Simulation summary

| formula | functional | remark | Allen-Feldman thermal conductivity at 300 K [W/(m K)] | thermal diffusivity at 300 K [mm²/s] |
|---|---|---|---|---|
| amorphous As7Se60S33 (at.%) | r2SCAN+rVV10 | a learned potential made the glass; this method failed its lab check; its conductivities tend to be low | 0.121 | 0.0950 |